Sc2Al3InN6 (space group Cm, monoclinic) by HSE06 => calculated bandgap 2.86 eV
AlGa3Sb4 (space group P-43m, cubic) by PBE0 => calculated bandgap 1.61 eV
beta-Ga2O3 (space group C2/m), (100) surface, 17.9 Å film by HSE06@PBE => calculated bandgap 3.98 eV [experiment: bulk Ga2O3 (β, C2/m): optical gap 4.7 eV (single crystal, (100) face, UV transmission)]
Sr2ScNbO6 (space group P4/mmm, tetragonal) by optB86b-vdW => calculated bandgap 0.76 eV